Simulation summary

wolframite indium tantalate (P2/c, no. 13) / hybrid DFT (HSE06) / computed energy gap 5.3 eV
tetragonal BeGaAlTe4 (I-4, no. 82), +0.8% biaxial strain in the (001) plane / hybrid DFT (HSE06) / strain along the (001) plane normal -0.652 %
hexagonal barium oxide (P63mc, no. 186) / DFT (LDA) / E_f -2.8 eV atom⁻¹ [measured: BaO (Fm-3m): formation enthalpy -133.4 kcal/mol (heat of oxidation per mole of metal)]
orthorhombic KRbCdFCl3 (Imm2, no. 44) / hybrid DFT (HSE06) / electron effective mass 0.46 m0
Ca2CuSi (Amm2), on the lattice of Ca2IrSi / DFT (r2SCAN) / mean nearest-neighbour distance 2.652 Å / average Cu-site bond length (2 nearest neighbors) 2.292 Å
BiTaO4 (I41/a) / hybrid DFT (HSE06) / E_f -2.2 eV atom⁻¹
RuMnTe4 (P2/m) / r2SCAN+rVV10 / frequency of the lowest Γ-point optical mode (negative values denote imaginary frequencies) 48.27 cm⁻¹
hexagonal bismuth selenobromide (P63mc, no. 186) / r2SCAN+D3(BJ) / atomic volume 32 Å³/atom